First-principles data

According to r²SCAN, the (110) surface of Tm3AlO6 (space group Cmc21) (remark: 4f levels left out) has an E_vac − E_VBM of 5.61 eV. According to r²SCAN, a (001)-oriented K2CuVSe4 surface (space group Fddd) has an E_vac − E_VBM of 4.35 eV. According to r²SCAN, a (0001)-oriented NaSc(CO3)2 surface (space group R-3) has an E_vac − E_VBM of 5.45 eV. At the r²SCAN level, the (110) surface of Sr4Zn3Si3O13 (space group P-43n) shows an E_vac − E_VBM of 4.53 eV. According to r2SCAN+rVV10, the (100) surface of Mg2Sn3Se6S2 (space group P213) has an E_vac − E_VBM of 6.14 eV. According to r²SCAN, a (11-1)-oriented Cu2MgHfO4 surface (space group P2/m) has an E_vac − E_VBM of 4.81 eV. At the r²SCAN level, a (100)-oriented La2BN3 surface (space group P21/c) shows an E_vac − E_VBM of 2.90 eV. At the r²SCAN level, the (010) surface of Mo3Sb2O12 (space group Pbcn) shows an E_vac − E_VBM of 8.33 eV. According to r2SCAN+rVV10, a (0001)-oriented LaInS2 surface (space group P63/mmc) has an E_vac − E_VBM of 5.15 eV. According to r²SCAN, a (131)-oriented Y2Hf3N6 surface (space group C2/m) has an E_vac − E_VBM of 3.74 eV. At the r2SCAN+rVV10 level, a (0001)-oriented CsLuO2 surface (space group R-3m) shows an E_vac − E_VBM of 1.82 eV. According to r2SCAN+rVV10, a (001)-oriented AgInAl2As2S2 surface (space group P-4m2) has an E_vac − E_VBM of 5.52 eV. At the r²SCAN level, the (0001) surface of TlSbO3 (space group P-31c) shows an E_vac − E_VBM of 5.68 eV. At the r2SCAN+rVV10 level, a (11-20)-oriented HgIn4As4Se surface (space group R3m) shows an E_vac − E_VBM of 5.24 eV. According to r²SCAN, a (010)-oriented SrLaHfTaO7 surface (space group Imma) has an E_vac − E_VBM of 5.38 eV. At the r2SCAN+rVV10 level, a (201)-oriented AcSCl surface (space group Pnma) shows an E_vac − E_VBM of 5.96 eV.